Calculated properties

According to r2SCAN molecular dynamics, the recoil ejection of F from the surface of fluorinated monoclinic HfO2(001), with 7.6 bridging F per nm², then modified (added HF: 0.9 per nm²) (kick along the outward normal to the F atom, which has 1 F-Hf bond to the surface and is outermost, 1.06 nm² cell at 0 K, one trajectory after a recoil of 8.155 eV) (remark: the fragment may still share charge with the slab where its flight was stopped) has a magnetic moment from the spin density inside the F's atomic spheres at a simulation time of 6.09 fs of 0.00 μB, a magnetic moment from the spin density inside the F's atomic spheres at a simulation time of 12.93 fs of 0.00 μB, a magnetic moment from the spin density inside the F's atomic spheres at a simulation time of 19.37 fs of 0.00 μB, a magnetic moment from the spin density inside the F's atomic spheres at a simulation time of 28.06 fs of 0.00 μB, a magnetic moment from the spin density inside the F's atomic spheres at a simulation time of 37.06 fs of 0.00 μB and a magnetic moment from the spin density inside the F's atomic spheres at a simulation time of 47.56 fs of 0.26 μB.
At the GGA-PBEsol level, diffusion of the Au_{Ta}-V_{Ta} complex in WC-type tantalum nitride (path: the lowest for long-range travel within one plane) (remark: a rival form or path lies close; not checked against measurements) shows a migration volume (positive if pressure raises the barrier) of 1.0 Å³, a slope of migration energy vs. tensile biaxial strain in the (001) plane of -103 meV/%, a minimum strain derivative of the migration barrier over orientations, uniaxial stress along [100] (tensile strain positive) of -101 meV/% and a max. dE_m/dε over orientations (uniaxial stress ∥ [100], tensile ε > 0) of 87 meV/%.
At the HSE06 on r2SCAN geometries level, an In atom (bonded to 4 O; 3.26 Å from the defect) at an O vacancy with one H 2.6 Å away (charge -1; as H on metal; the missing O was bonded to 2 In and 1 Ga; the metals nearest to the vacant site are Ga at 1.6 Å, In at 1.9 Å, In at 2.0 Å, Ga at 3.6 Å and In at 3.7 Å) in amorphous InGaO_x (In/Ga = 1/1) (remark: such values missed their lab check, which had only other elements; a learned potential made the glass; metals trap two of the electrons, and in HSE06 such forms are almost never as stable as charge +1) shows a ¹¹⁵In NMR quadrupolar coupling parameter C_Q of -361 MHz.
According to LAK on r2SCAN geometries, an In atom (bonded to 6 O; 3.19 Å from the defect) at an O vacancy with one H 3.9 Å away (charge +1; as H on metal; the missing O was bonded to 1 In and 3 Zn; the metals nearest to the vacant site are Zn at 2.0 Å, Zn at 2.1 Å, Zn at 2.4 Å, In at 2.5 Å and In at 3.0 Å) in amorphous multicomponent oxide with In, Ga and Zn cations in a mole ratio of 3:1:1 (remark: such values missed their lab check, which had only other elements; a learned potential made the glass) has a ¹¹⁵In NMR quadrupolar coupling parameter C_Q of -327 MHz.
According to r²SCAN, an ordered alloy with Pb substituting for 1 of 16 W atoms in tungsten in Im-3m, No. 229 (neutral W15Pb cell of symmetry Pm-3m, in tension along [100], other stresses relaxed) has a lateral strain normal to both the tensile axis and [010] at 15% elongation of -4.9 %, a lateral strain normal to both the tensile axis and [010] at 17.5% elongation of -5.8 %, a lateral strain normal to both the tensile axis and [010] at 18.8% elongation of -6.2 % and a lateral strain normal to both the tensile axis and [010] at 20% elongation of -6.8 %.
At the binary-encounter-Bethe (BEB) theory on G0W0 levels//ωB97X-D3(BJ) level, gaseous HfF3 (name: hafnium trifluoride) (remark: not checked against measurements) shows a 70 eV total electron ionisation (EI) cross-section of 7.32 Å², a 100 eV total electron ionisation (EI) cross-section of 7.66 Å², a 200 eV total electron ionisation (EI) cross-section of 6.82 Å², a 500 eV total electron ionisation (EI) cross-section of 4.43 Å² and a 1000 eV total electron ionisation (EI) cross-section of 2.80 Å².
According to rev-vdW-DF2, N2 adsorbed on Ru(0001) precovered with 1.9 chd per nm² (1.59 nm² cell, chd: 1,3-cyclohexadiene) (remark: this method missed its lab check on clean surfaces; the clean surface's cell may differ in width) has a change in E_ads with respect to the pristine surface (positive = less strongly bound) of -0.05 eV.
At the r²SCAN level, a Ga atom (bonded to 4 O; 3.92 Å from the defect) at an O vacancy (charge 0; the missing O was bonded to 2 Ga and 2 Zn; nearest metals Ga at 1.5 Å, Zn at 1.6 Å, Zn at 2.3 Å, Ga at 2.7 Å and Ga at 3.5 Å) in amorphous In-Ga-Zn oxide (In:Ga:Zn = 1:3:6) (remark: not checked against measurements; a learned potential made the glass; with the core hole its sign may differ) shows an initial-state Ga 1s core-level binding energy shift relative to the Ga average in the defect-free film of -0.40 eV and a change in the atom's initial-state Ga 1s binding energy on introducing the defect of -0.01 eV.
According to RPBE, tungsten carbide in P-6m2, No. 187 (WC-type structure, under a constant hydrostatic tension of 2 GPa, in tension along [2-1-10], other stresses relaxed, stress and strain counted from the hydrostatic state) has a tensile stress (true) at 30% extension of 59.7 GPa.
According to r²SCAN, SnO2 (P42/mnm) with Br on 1.04% of the O sites (5.7×10²⁰ cm⁻³) (periodic array of neutral dopants, at the undoped r2SCAN lattice, site symmetry mm2, no spin-orbit coupling) (remark: the same calculation in HSE06 missed its lab check; another form is close in energy, and other methods may prefer it) has a computed ΔEg (undoped host, same electron density, jellium background) of -0.003 eV, a shift of the absorption edge to higher energy in the dopant-free host with the same number of extra electrons in jellium of 1.026 eV, a m*_opt (undoped host + jellium, same electron concentration) of 0.344 m₀ and a Drude plasma frequency of the pristine host with the same electron concentration and a uniform compensating background of 1.52 eV.
At the ωB97M-V//ωB97X-D3(BJ) level, the gas-phase dissociation Ru(NH2)(hfac)(CO)2⁺ → Ru(NH2)(CO)2 + hfac⁺ (rearranged) (hfac: hexafluoroacetylacetonato) (remark: not checked against measurements) shows a fragmentation energy at 0 K of 5.65 eV.
At the r2SCAN ΔSCF on r2SCAN+rVV10 geometries level, an N atom (bonded to 3 H, and to Ti of the surface) of intact adsorbed NH3 on surface-hydroxylated anatase TiO2(001) (4.7 OH_t/nm²) (coverage 0.78 per nm²) (remark: the real surface's full reconstruction is left out; at best metastable, as a reacted form is lower) shows a N 1s BE (vs. E_vac of the adsorbate-free surface, one-point calibration to experiment) of 405.87 eV.
According to ωB97X-D3(BJ), the gas-phase abstraction SiCl(CH3)3 + F → SiCl(CH2)(CH3)2 + HF has a length of the reacting C–H bond in the first reactant of 1.10 angstrom, a MBO of the reacting C–H bond in reactant 1 of 0.93 and a Hirshfeld partial charge on C at the reaction center of the first reactant of -0.24 e.
At the r2SCAN+rVV10 level, the band of the Si-O stretch of O bonded to Hf and Si (mixed with the Hf-O stretch of O bonded to Hf and Si; one mode per cell) at the reacting site before the step O-Hf(OMe)3* → O-HfH(OMe)2* + H2C=O (earlier: Hf(OMe)4 monomer binds at O-H and loses OMe as MeOH) on α-cristobalite SiO2(101) with 4.9 single silanols per nm² (1.6 nm² cell) (remark: not checked against measurements) shows an out-of-plane IR intensity per cell of 450 km/mol.
At the r2SCAN with HSE06 band edges level, Zn_{i} in zircon-type ZrSiO4 (remark: a lower state may be missing; a charge may not be stable; the host's gap may be too narrow) shows a (+/2+) charge transition level above the VBM of 5.10 eV, a (+/2+) charge transition level below the CBM of 1.35 eV, a (0/+) charge transition level above the VBM of 5.12 eV and a (0/+) charge transition level below the CBM of 1.33 eV.
At the RPBE//rev-vdW-DF2 level, Si3H8(ads) → SiH3SiH2(ads) + SiH3(ads) on Si-terminated TiSi2(111) (C54 phase) precovered with 1.7×10¹⁴ C6H6 per cm² (1.82 nm² cell) shows an Ea,rev (from separately adsorbed products) of 1.20 eV and a TS energy vs. gas-phase reactant of 1.35 eV.